Computed values

## In3SbSe2 in I4/mmm, uniaxial [110] strain of +1.6%
LDA results
DOS within ~0.2 eV of EF: 0.334 states/eV per atom
strain energy: 1.907 meV atom⁻¹
uniaxial normal stress (compression negative): 1.512 GPa